{"compound": "α-Al2O3", "space_group": "R-3c", "system": "substitutional mercury impurity at the aluminum site, charge +2, spin 1/2, about C1 symmetry, nucleus: Al with 6 O at 1.84 to 1.99 Å, 1.87 Å from the atom with the most spin", "method": "HSE06 hybrid DFT", "remark": "the isotropic part lacks core polarization", "principal ²⁷Al hyperfine value (smallest in size) [MHz]": -8.20, "principal ²⁷Al hyperfine value (middle in size) [MHz]": -11.0, "principal ²⁷Al hyperfine value (largest in size) [MHz]": -11.3}